| Crystal | Space group | Case | Functional | Remark | Result |
|---|---|---|---|---|---|
| indium monoiodide | Cmcm, #63 | (001)-oriented surface, film 14.1 angstroms in thickness | DFT-PBEsol | - | electron affinity (EA) 3.6 eV |
| hcp rhenium | P6_3/mmc, #194 | neutral rhenium self-interstitial, 36-atom simulation cell, with respect to the elemental phases | DFT-PBEsol | doubtful: the cell's symmetry or starting geometry may have kept it from a lower structure | energy of formation 9.7 eV |
| NaLiNb2O6 | R3 | - | DFT-HSE06 | - | theoretical band-gap energy 4.6 eV |
| ordered Ta0.5Nb0.5C | C2/m, #12 | (100)-oriented surface, film 15.7 angstroms in thickness | DFT-PBE | - | work function Φ 4.0 eV |